{"compound": "the gas-phase dissociative electron attachment e⁻ + SnH2(py) → SnH(py)⁻ + H", "system": "py: pyridine", "method": "ωB97M-V//ωB97X-D3(BJ)", "remark": "not checked against measurements; a ground state's spin is unsure; spin-contaminated", "thermodynamic threshold energy at 0 K [eV]": 2.07}